[r²SCAN] boron nitride [F-43m], V(B), q = -3 (remark: such values missed their lab check, which had only other elements): initial-state E_B(defective) − E_B(pristine) for B 1s, averaged over 12 atoms 2.5 Å from the defect center = -2.32 eV